Within HSE06, MgCN<sub>2</sub> (P6<sub>3</sub>/mmc) is found to have a computed band gap of 5.01 eV.

Within HSE12, GaNi<sub>2</sub>Cu<sub>2</sub>Zr (Imm2) is found to have a density of states within about 0.2 eV of the Fermi level of 0.438 states/eV per atom.

Within r2SCAN, Tl<sub>2</sub>MgSiSe<sub>4</sub> (I-42m) (-1% (001) biaxial strain) is found to have an energy relative to the unstrained cell of 0.993 meV/atom and a mean in-plane stress, positive in tension of -0.610 GPa.

Within HSE06, Ba3IrO6 (C2/m) (remark: not the ground state) is found to have a largest spin moment on one atom of 1.469 μB.

Al<sub>2</sub>GaAgCa (I4mm) was studied in PBEsol, where its resistivity times mean free path, ρλ (along c) equals 13.92 10⁻¹⁶ Ω m².

Within r2SCAN, Pt<sub>2</sub>MoW (Pmmm) is found to have a volume of 15.3 Å³/atom.

Within non-SCC DFTB (tight binding), β-cristobalite SiO<sub>2</sub> (I-42d) (+1.5% (100) biaxial strain) is found to have an energy relative to the unstrained cell of 2.332 meV/atom and a mean in-plane stress, positive in tension of 1.746 GPa.

InTi (P4/mmm) was studied in GAM, where its density of states within about 0.2 eV of the Fermi level equals 1.005 states/eV per atom and its mean Fermi velocity equals 3.181 10⁵ m/s.